Simulation summary

[r²SCAN with HSE06 band edges] KNb3O8 (space group Cmcm, no. 63), nitrogen-on-oxygen substitution (N_O), site 4c at 0 0.28 0.25, in the growth that favours it most: defect formation energy E^f for a mid-gap Fermi level = 2.58 eV
[r²SCAN+rVV10 with HSE06 band edges] ordered AgGaTe0.5Se1.5 (space group C2, no. 5), fluorine-on-selenium substitution (F_Se), site 4c at 0.25 0.23 0.29, in the growth that favours it most: defect formation energy E^f for a mid-gap Fermi level = 1.50 eV
[r²SCAN+rVV10 with HSE06 band edges] Rb2Pd3Se4 (space group Fddd), O on Se's site, in the growth that favours it most: defect formation energy E^f for a mid-gap Fermi level = 0.94 eV
[r²SCAN+rVV10 with HSE06 band edges] InSiSe3 (space group P-31m, no. 162), missing indium atom (v_In), in the growth that favours it most (remark: further charges may be stable): defect formation energy E^f for a mid-gap Fermi level = 2.88 eV